r2SCAN with a full core hole run on amorphous oxide with a metal composition of In:Ga:Zn = 2:1:3, O atom (neighbours Zn at 2.01 Å (which has 4 O), In at 2.14 Å (5 O), In at 2.14 Å (5 O), In at 2.37 Å (5 O)), defect-free, melt-quenched sample 2, broadened by 1 eV, energy scale aligned to the experimental peak of ZnO (remark: not checked against measurements; a learned potential made the glass) finished: peak absorption cross section at the oxygen K edge (1st peak out of 3) = 1.14 Mb, cross section at the 2nd of 3 maxima in the O K-edge NEXAFS = 0.77 Mb, maximum cross-section of the 3rd of 3 peaks in the O K-edge absorption spectrum = 0.76 Mb
r2SCAN+rVV10 run on H-terminated Ge(110) (one H per surface Ge atom), etch step (*Ge)(*GeH)2Ge(OCH3) + HCl(g) → (*Ge)(*GeH)GeCl(OCH3) + *GeH2 (HCl breaking the Ge-Ge chain bond), lateral cell size: 1.36 nm² finished: outward dipole moment of the cell at the TS relative to the unreacted surface = -0.54 e Å, charge q on the reacting Cl at the TS geometry by Hirshfeld partitioning = -0.29 e, charge q on the reacting H at the TS geometry by Hirshfeld partitioning = -0.04 e, outward dipole moment of the cell with the products adsorbed, relative to the unreacted surface = -0.15 e Å
PBEsol on r2SCAN geometries run on an extra Ca atom in phosphosilicate glass with one P to eight Si, charge 0, mean over cells' lowest sites (remark: not checked against measurements; the glass is a bond-switching model) finished: solution energy with respect to elemental bulk Ca = -2.80 eV, insertion energy relative to an isolated Ca atom = -4.90 eV
r2SCAN+rVV10 run on a-SrTiO3, reaction Ti-O + NH3 → Ti-NH2 + H-O of one molecule with one Ti-O bond, attack on Ti in one TiO5 unit, breaking a representative 1.83 Å bond to O with 2 Ti and 2 Sr neighbors at 90°, 94° and 129° to that bond (remark: a learned potential made the glass; other bonds change too; the attacked bond doesn't fully break) finished: zero-point energy (ZPE) contribution to the transition state energy, referenced to the isolated molecule and the empty glass = -0.02 eV, ZPE correction to ΔE_rxn (relative to the separated gas molecule and glass) = 0.08 eV
PBEsol on r2SCAN+rVV10 geometries run on a free-standing (110) film of 4 cation layers cut from rutile (P42/mnm) GeO2, 2×1 cell, with 1 × (O replaced by 2 Cl) on each face per 36 Å² cell (remark: not checked against measurements) finished: surface energy (mean of both faces, relative to the crystal and free HCl and H2O at 0 K) = 0.5 J/m², energy relative to the bulk rutile (P42/mnm) phase and free HCl and H2O at 0 K = 150.4 meV per cation, reaction energy relative to the bare film per O replaced by 2 Cl, consuming HCl and releasing H2O (negative if favorable) = -1.030 eV, vacuum-level difference ΔE_vac between the two sides (absolute value) = 0.00 eV
HSE run on As2Se3 [C2/m], Sr on the As site, Wyckoff position 4i, 3-fold coordinated by Se at 2.47 Å on average, Δμ_i = 0 for all elements (elemental references) (remark: not checked against measurements) finished: defect formation energy E^f for a mid-gap Fermi level = -3.71 eV, energetically most favorable charge state, Fermi level halfway between VBM and CBM = -1 e, defect formation energy of the +1 charge state for E_F at the valence band edge = -3.36 eV, defect formation energy of the -1 charge state for E_F at the valence band edge = -3.19 eV
RPBE//rev-vdW-DF2 run on the reaction Ir(Me-amd)(CO)2* → Ir(Me-amd)(CO)* + CO* on Ir(111) precovered with 5.0 C2H5 per nm², 1.61 nm² cell, Me-amd: N,N'-dimethylacetamidinate finished: apparent activation energy relative to the gas-phase reactant = 2.41 eV, ΔE_a,app (covered − clean), with gas-phase reference states = 3.05 eV
r2SCAN with semicore states run on amorphous oxide with a metal composition of In:Ga:Zn = 3:2:1, In atom (bonded to 5 O at 2.09 to 2.17 Å), defect-free quenched configuration #7 (remark: such values missed their lab check, which had only other elements; a learned potential made the glass) finished: C_Q (e²qQ/h) of ¹¹⁵In = 323 MHz
r2SCAN+rVV10 run on bare Ru(0001), band of the C-O stretch of CO bonded to Ni and Ru (2 modes per cell) at the reacting site after the step Ni(CO)4 → Ni(CO)3* + CO*, 1.0 nm² cell (remark: such values missed their lab check in r2SCAN+rVV10; the product may have lower forms) finished: harmonic band position averaged over modes with intensities as weights = 1915 1/cm
HSE06-D3(BJ)//r2SCAN+rVV10 run on clean InP(110), reaction As(CH3)3(g) → As(CH3)2* + CH3* (dissociative adsorption; As(CH3)2 goes to the P atom and CH3 to the In atom) at two bonded surface atoms (bare In and bare P), 1.47 nm² cell (remark: not checked against measurements) finished: E_ads before reaction (negative = bound) = -1.38 eV, ΔE_rxn (separated reactants → product) = -1.30 eV
RPBE-D3//r2SCAN+rVV10 run on hexafluoroacetylacetone (enol) adsorbed on fluorinated rutile TiO2(110), with 5.2 terminal F and 5.2 bridging F per nm², molecularly adsorbed at 0.87 per nm² (remark: not checked against measurements; depends on the slab's thickness; the surface is metastable, as it has a lower form) finished: adsorption energy, defined as E(adsorbate/surface) − E(surface) − E(free adsorbate) = -0.36 eV
GGA-PBEsol run on zinc-blende SiC, diffusion of the S_Si-V_Si complex, path: the lowest for long-range travel, charge 0 (remark: not checked against measurements) finished: minimum eigenvalue of ΔP_ij = P_ij(saddle) − ⟨P_ij(ground state)⟩, averaged over orientations, P being the elastic dipole tensor (positive for expansion) = -10.1 eV, intermediate principal value of the saddle-point elastic dipole tensor relative to the orientation-averaged ground state (positive = expansive) = 0.9 eV, maximum eigenvalue of the elastic dipole difference P_saddle − ⟨P_gs⟩, with ⟨ ⟩ the average over orientations (positive = expansive) = 14.7 eV
harmonic transition-state theory on rev-vdW-DF2 run on surface reaction cyclo[C(CC)CCHCHCH]* → CCHCHCHCCC* over the Al/Ru-terminated (110) plane of RuAl (remark: this method missed its lab check on barriers) finished: log10(k_f/s⁻¹) at 200 °C = 4.0, log10(k_f/s⁻¹) at 300 °C = 5.8, log10(k_f/s⁻¹) at 400 °C = 7.1, base-10 logarithm of the reverse reaction rate constant in s⁻¹ at 300 °C = 5.8
binary-encounter-Bethe (BEB) theory on G0W0 levels//ωB97X-D3(BJ) run on gaseous Ni(OH), name: hydroxonickel (remark: not checked against measurements) finished: maximum total electron ionization cross section σ_max = 6.80 Å², position of the maximum in the electron ionisation cross-section = 106 eV
HISS run on O vacancy near the interface of a HfO2 and SiO2 bilayer on Si(001), HfO2 outermost, 0.3 Å into the Si from interface 1, the upper (001) face of Si against SiO2, total charge 0, reaction: Si-Si + H2O → Si-OH + H-Si (remark: one path at one site in one model; the molecule starts bonded to another atom; not checked against measurements) finished: energy barrier from the initial state to the transition state = 3.54 eV, energy of the final state relative to the initial state = 1.69 eV
PBEsol on r2SCAN geometries run on RuSi [Pm-3m], vacancy-mediated migration of Cu, Ru-site substitutional–vacancy pair, vacancy also on the Ru site (remark: not checked against measurements) finished: vacancy–solute binding energy, positive for attraction = 0.09 eV